crystal, space group, system, functional, valence band maximum below the vacuum level [eV]
BAlN2, Pmn21, "(100) surface, 4.2 Å film", PBE, 5.2
orthorhombic Al2GaP3, Imm2, "(100) slab, 5.8 Å film", r2SCAN, 5.8